Calculated properties

* an O vacancy with added N near the interface of amorphous SiO2 on amorphous InGaZnO4, 5.6 Å into the amorphous SiO2 from interface 1: HISS (remark: one site in one model; not checked against measurements) E_b(N) at constant q = +1 (vs. free N atom, E_b > 0 means bound) 2.02 eV, E_b(N) at constant q = 0 (vs. free N atom, E_b > 0 means bound) 5.18 eV
* near-interface V_O–N defect in the m-HfO2(001)/a-SiO2 stack, 1.5 Å inside the m-HfO2 layer, measured from interface 1: HISS (remark: one site in one model; a lower state of another sort isn't counted; not checked against measurements) E_b(N) at constant q = +2 (vs. free N atom, E_b > 0 means bound) 3.04 eV, binding energy (positive if bound) relative to a free N atom (Fermi level at mid-gap of monoclinic HfO2) 4.86 eV
* O vacancy plus N close to the interface between amorphous Al2O3 and β-phase Ga2O3(-201), in the amorphous Al2O3, 0.7 Å away from interface 2: r2SCAN (remark: one site in one model; a lower structure may be missing; includes a wider rearrangement of the stack; an unsure charge correction; not checked against measurements) binding energy (positive if bound) relative to a free N atom (Fermi level at the VBM of β-Ga2O3) 4.23 eV